DFT results

Within DFT (PBEsol), tetragonal MnVRh2 (P4/mmm, no. 123) (superlattice, 4/4 stacking) (remark: doubtful) is found to have a net magnetic moment μ of 0.7 μB per atom. orthorhombic InGaAl2Sb4 (P222, no. 16) was studied in OFR2, where its N(E) within ~0.4 eV of E_F equals 0.378 states/eV per atom. monoclinic AuSF (C2/m, no. 12) was studied in rVV10, where its enthalpy of formation equals -0.5 eV/atom. V5Cr (Cmmm) was studied in AM05 (remark: doubtful: it includes the strain energy of another functional's geometry), where its enthalpy of formation equals 0.0 eV/atom.